Simulation summary

HgMg3Te4 [I-42m], temperature: 300 by r²SCAN => lattice thermal conductivity along c at 300 K by the Boltzmann equation in r2SCAN 2.01 W/(m K)